Calculated properties

compound; space group; theory; remark; formation energy from the elements [eV atom⁻¹]
S2 Sn3 Te4; P3m1, trigonal; BEEF-vdW; doubtful: it includes the strain energy of another functional's geometry; -0.12
Fe1 Pd2 Rh1; P4/mmm, tetragonal; r²SCAN; -; -0.10